crystal & case & functional & density of states within about 0.2 eV of the Fermi energy [states/eV per atom] \\
\hline
CaP3 & (110) film, about 11 Å thick, with Sb for the outermost P & HSE06 & 0.378 \\